Simulation summary

We ran r2SCAN+rVV10 on RbNaPtSe2 (Cmc21) and found that its magnetic moment is 0.0 μB per atom.